| Crystal | Symmetry | System | Method | Remark | Result |
|---|---|---|---|---|---|
| ScTaMo₂ | P2/m | -1% biaxial strain parallel to (001) | LDA | - | density of states N(E) averaged over approximately E_F ± 0.2 eV 0.949 states/eV per atom; mean Fermi speed 4.197 10⁵ m/s |
| PtPdTe₂Se₂ | Pm | under 1 GPa pressure | PBE | - | density of states N(E) averaged over approximately E_F ± 0.2 eV 0.419 states/eV per atom |
| Ga2TeS | R-3m | - | LDA | - | density of states N(E) averaged over approximately E_F ± 0.2 eV 0.405 states/eV per atom; mean Fermi speed 8.885 10⁵ m/s |
| beta-LiAg | Pm3̄m | -2% axial strain in the [110] direction | vdW-DF-C09 | - | density of states N(E) averaged over approximately E_F ± 0.2 eV 0.292 states/eV per atom; strain energy 1.188 meV atom⁻¹; applied uniaxial stress (σ > 0 for tension) -1.031 GPa |
| LaRu₂P₂ | I4/mmm | ε_biax = +2.4% in the (110) plane, all other strains zero | WC | - | density of states N(E) averaged over approximately E_F ± 0.2 eV 0.517 states/eV per atom; strain energy 17.99 meV atom⁻¹; mean in-plane normal stress in the tension-positive convention 6.524 GPa |
| HfTiGe₂Si₂ | F222 | - | PW91 | - | density of states N(E) averaged over approximately E_F ± 0.2 eV 0.359 states/eV per atom |
| Hf2CSn MAX phase | P63/mmc | - | LDA | - | density of states N(E) averaged over approximately E_F ± 0.2 eV 0.350 states/eV per atom |
| In₂NP | P3m1 | - | PBE+D4 | - | density of states N(E) averaged over approximately E_F ± 0.2 eV 0.123 states/eV per atom |
| Ge₃C | P2/m | +2.4% biaxial strain parallel to (001) | PBE | - | density of states N(E) averaged over approximately E_F ± 0.2 eV 0.173 states/eV per atom; strain energy 9.293 meV atom⁻¹; mean in-plane normal stress in the tension-positive convention 3.317 GPa |
| PdPtAsI | - | 2D slab, +2% in-plane biaxial strain | PBE | - | density of states N(E) averaged over approximately E_F ± 0.2 eV 0.362 states/eV per atom |
| HfMnPb2Si2 | C2/m | - | optB88-vdW | - | density of states N(E) averaged over approximately E_F ± 0.2 eV 0.636 states/eV per atom; spin polarisation near the Fermi level -29.28 %; max. atomic spin moment m_s 3.479 μ_B |
| PbBi₅ | P6̄2m | under 6 GPa pressure | PBE | doubtful | density of states N(E) averaged over approximately E_F ± 0.2 eV 0.519 states/eV per atom |
| CoPSe₃ | R3̄ | under 8 GPa pressure | r2SCAN+rVV10 | - | density of states N(E) averaged over approximately E_F ± 0.2 eV 0.395 states/eV per atom |
| VSnSSe₃ | - | 2D slab | revPBE | - | density of states N(E) averaged over approximately E_F ± 0.2 eV 0.458 states/eV per atom; spin polarisation near the Fermi level 56.34 %; max. atomic spin moment m_s 0.917 μ_B |
| InGa₂SbBi₂ | P3m1 | +1.5% biaxial strain parallel to (0001) | vdW-DF-cx | - | density of states N(E) averaged over approximately E_F ± 0.2 eV 0.077 states/eV per atom; strain energy 4.209 meV atom⁻¹; mean in-plane normal stress in the tension-positive convention 1.225 GPa |
| Pt₂NBr | P4̄m2 | constrained to the Pt₂NI lattice | SCAN | doubtful | density of states N(E) averaged over approximately E_F ± 0.2 eV 0.300 states/eV per atom |